Formula	Symmetry	Method	Result
C20H40N4P2	#2	r2SCAN+rVV10	N 2p electron count per atom (filled states) 3.6; occupied N 2p band centre relative to the VBM -5.68 eV
rubidium nickel iridium chloride RbNiIrCl6	#149	r2SCAN+U+rVV10	Rb 4p electron count per atom (filled states) 6.0; occupied Rb 4p band centre relative to the VBM -10.05 eV; Ni 3d electron count per atom (filled states) 8.3; occupied Ni 3d band centre relative to the VBM -3.95 eV; Ir 5d electron count per atom (filled states) 7.4; occupied Ir 5d band centre relative to the VBM -2.13 eV